Simulation summary

When the initial uptake of tetrakis(ethylmethylamido)hafnium with no inhibitor on Si(100)-(2×1) with one H and one OH per dimer, OH on the same side of the row throughout, versus amorphous SiO2 carrying 4.1 OH per square nanometre (partial pressure of the precursor: 10 Pa) is calculated with transition-state theory on r2SCAN+rVV10 (no better than guessing on published processes) (remark: this method missed its lab check on sticking probabilities; first steps on ideal surfaces, not a film's selectivity; one patch of a glass that a learned potential made; the slab has a lower form; this approach missed its lab check on selectivity; uptake on SiO2 may be too high; uptake on hydroxylated Si may be too high), the log10 of the uptake rate on hydroxylated Si over that on SiO2 (150 °C) is 0.0, the log10 of the uptake rate on hydroxylated Si over that on SiO2 (250 °C) is 0.0 and the log10 of the uptake rate on hydroxylated Si over that on SiO2 (350 °C) is 0.0.